Calculated properties

## AlIn5N6 (P-6m2)
PBE+D3(BJ) results
formation energy per atom: 0.3 eV/atom